Calculated properties

The (11-20) surface of NiCu5 (P-3m1) (6.3 Å film) was studied in DFT-r2SCAN, where its E_surf equals 1.96 J m-2.
Within SCAN0, Mg4 O16 S1 Te3 (P4̄3m, #215) is found to have a computed energy band gap of 5.96 eV.
S substituting for F (next to 1 Zn) in Fr2ZnF4 (I4/mmm) (1 in 20) was studied in DFT-PBEsol, where its M_tot per cell equals 1 μ_B and its maximum site-projected spin moment equals 0.538 μ_B.
A substitutional antimony impurity at the lead site (Sb_Pb) in inverse perovskite Ba₃PbO (1 in 7) was studied in DFT-PBEsol, where its substitution energy equals -0.94 eV.
Within DFT-r2SCAN, a neutral magnesium-on-aluminum antisite (Mg_Al) (site 2 of 4) in Al8 La1 Mg3 (P3, #143) (36-atom cell) is found to have a density of states within about 0.4 eV of the Fermi energy of 0.405 states/eV per atom.
A substitutional tellurium impurity at the selenium site (Te_Se) (next to 1 Se) in La1 Se2 (P2₁/c, #14) (1 in 16) was studied in DFT-r2SCAN, where its length of lattice vector a equals 8.657 Å, its b lattice parameter equals 4.303 Å, its unit-cell edge length c equals 8.613 Å, its average distance from the impurity site to its closest neighbour equals 2.658 Å and its lattice volume change on a per-atom basis equals 1.325 %.
Within r2SCAN+rVV10, neutral fluorine in an interstitial position (Fᵢ) in ordered MoS₀.₂₅Se₀.₅Te₁.₂₅ (P3m1, #156) (36-atom cell) (remark: doubtful) is found to have a M_tot per cell of 0.387 μ_B and a maximum site-projected spin moment of 0.100 μ_B.
Within DFT (LDA), a neutral Si-on-Ge antisite (site 3 of 6) in SnSi7Ge8 (Pmm2) (32-atom cell, from the pure elements) (remark: doubtful: it includes the strain energy of another functional's geometry) is found to have a ΔE_f of 0.03 eV.
Within DFT-r2SCAN, a (100)-oriented surface of Co7 Ir1 Ni2 (C2/m, #12) (18.7 Å film) is found to have a density of states within about 0.2 eV of the Fermi energy of 1.015 states/eV per atom, a spin polarization near the Fermi level of -63.76 % and a maximum site-projected spin moment of 2.038 μ_B.
Within DFT-PBEsol, a substitutional molybdenum impurity at the titanium site (Mo_Ti) (13-fold site) in Ir1 Ti4 Zr1 (C2/m, #12) (1 in 24) is found to have a density of states within about 0.4 eV of the Fermi energy of 1.177 states/eV per atom.
Cd1 Pb3 S1 Se3 (Imm2, #44) was studied in rVV10, where its E_f equals -0.53 eV/atom.
A substitutional gold impurity at the silver site (Au_Ag) (site 3 of 3) in Ag5 Cu2 (I4/mmm, #139) (1 in 25) was studied in DFT-PBEsol, where its substitution energy equals -0.18 eV.
Within SevenNet-l3i5+D3(BJ) (machine-learned potential), a neutral I interstitial in SrHOI (P63mc) (32-atom cell, from the pure elements) is found to have a ΔE_f of 0.99 eV.
Within DFT-HSE06, a slab model of the (101) surface of C1 Co4 Ga2 Mn2 (about 8 Å thick (on the ordered crystal's own axes), with Rh for the outermost Co) (remark: doubtful) is found to have a vacuum work function of 4.73 eV.
A (112̄0)-oriented surface of Pb3 S2 Se3 Sn2 (R3m, #160) (6.3 Å film) was studied in r2SCAN+rVV10+SOC (remark: doubtful: it includes the strain energy of another functional's geometry), where its E_surf equals 0.52 J m-2.
A neutral copper vacancy (V_Cu) (next to 2 Cu and 10 Pd) in Cu3 Pd7 (C2/m, #12) (30-atom cell) was studied in r2SCAN+SOC, where its density of states within about 0.4 eV of the Fermi energy equals 1.009 states/eV per atom.
Within DFT (LDA), a (001)-oriented surface of Mg1 S8 V4 (F4̄3m, #216) (14.6 Å film) is found to have a maximum site-projected spin moment of 1.261 μ_B.
A neutral iridium vacancy (V_Ir) (site 1 of 2) in B2 Ir3 (Fdd2, #43) (30-atom cell, B-rich) was studied in r2SCAN+SOC (remark: doubtful: it includes the strain energy of another functional's geometry), where its ΔE_f equals 1.33 eV.
Ag1 Al7 (R3̄m, #166) was studied in HSEsol, where its density of states within about 0.2 eV of the Fermi energy equals 0.326 states/eV per atom.
An atomically thin sheet of Mo2 S10 Ta2 W1 (Cm, #8) (2 layers) was studied in rev-vdW-DF2, where its vacuum work function equals 6.04 eV.
A neutral Zn interstitial in Hg2Zn3S3Se2 (R3m) (40-atom cell) was studied in r2SCAN+D3(BJ), where its M_tot per cell equals 0.000 μ_B and its maximum site-projected spin moment equals 0.000 μ_B.
C4 N6 Nb2 Sn1 Zr7 (P1, #1) (close pair) was studied in PET-OMat-S (machine-learned potential), where its pair binding energy (negative = bound) equals 0.162 eV.
Within DFT (LDA), a substitutional chromium impurity at the molybdenum site (Cr_Mo) (site 2 of 2) in Mo3 Se8 V1 (P6̄m2, #187) (1 in 9) is found to have a density of states within about 0.4 eV of the Fermi energy of 0.205 states/eV per atom, a spin polarization near the Fermi level of -9.21 %, a M_tot per cell of 2.393 μ_B and a maximum site-projected spin moment of 0.963 μ_B.
Within vdW-DF-cx, Ag4 Cu1 Mg5 (P4/mmm, #123) (remark: doubtful) is found to have a density of states within about 0.4 eV of the Fermi energy of 0.268 states/eV per atom.
A (110)-oriented surface of Hf2 Ru1 (P4/mmm, #123) (9.1 Å film) was studied in DFT-PBEsol, where its E_surf equals 2.06 J m-2.
The (110) surface of BaAu2Al3 (C2/m) (12.5 Å film) was studied in DFT-PBEsol, where its E_surf equals 1.02 J m-2.
Within DFT (LDA), a (110)-oriented surface of Ga1 Ni1 V1 (I4mm, #107) (15.1 Å film) is found to have a density of states within about 0.2 eV of the Fermi energy of 0.862 states/eV per atom.
Within DFT-r2SCAN, a neutral native yttrium interstitial (Yᵢ) in B2 Ir1 N2 Ni1 Y2 (P4̄m2, #115) (32-atom cell) is found to have a displacement d_max of the most displaced host atom of 0.416 Å.
Within DFT-r2SCAN, S2 Te2 Y3 (C2/m, #12) is found to have a length of lattice vector a of 13.34 Å, a b lattice parameter of 4.034 Å, a unit-cell edge length c of 7.370 Å, a crystallographic density D_x of 4.958 g/cc, a mean nearest-neighbour (NN) spacing of 2.854 Å and an angle between the a and c axes of the conventional cell of 98.07 deg.
A substitutional gallium impurity at the aluminum site (Ga_Al) (site 6 of 7) in Al4 Mo1 (Cm, #8) (1 in 24) was studied in r2SCAN+D3(BJ)-ATM+SOC, where its substitution energy equals 0.02 eV.
Within WC, Au6 Ga1 Mg5 (C2/m, #12) (remark: doubtful) is found to have a density of states within about 0.4 eV of the Fermi energy of 0.328 states/eV per atom.
Within rev-vdW-DF2, a (010)-oriented surface of Mo1 N6 Sc5 (C2/m, #12) (14.0 Å film) is found to have a density of states within about 0.2 eV of the Fermi energy of 0.443 states/eV per atom.